Q: What does r2SCAN+D3(BJ) give for lithium mercury telluride (Li2HgTe2) (I4/mmm, no. 139)?
A: The E_onset (α = 10 μm⁻¹) is 2.596 eV, the reflectivity R(λ = 589 nm) is 24.62 %, the real part of the complex refractive index at 589 nm is 2.952, the k (589 nm) is 0.216, the real part of the complex refractive index at 193 nm is 1.528 and the k (193 nm) is 2.050.

Task: estimate the SCAN0 result for Rb2LiIrO6 (Fm-3m).
Answer: E_onset (α = 10 μm⁻¹) 2.673 eV, reflectivity R(λ = 589 nm) 28.04 %, real part of the complex refractive index at 589 nm 3.250, k (589 nm) 0.055, real part of the complex refractive index at 193 nm 1.415 and k (193 nm) 0.000

Q: What does HSE06 give for SrSn2S3 (I4/mmm) (on the lattice of CaSn2S3) (remark: doubtful: the k-mesh, or the interpolation on it, may be too coarse)?
A: The E_onset (α = 10 μm⁻¹) is 0.986 eV.

Q: What does HSE06 give for Ge6SiO8 (F-43m)?
A: The E_onset (α = 10 μm⁻¹) is 4.407 eV, the reflectivity R(λ = 589 nm) is 11.64 %, the real part of the complex refractive index at 589 nm is 2.036, the k (589 nm) is 0.000, the real part of the complex refractive index at 193 nm is 2.019 and the k (193 nm) is 1.174.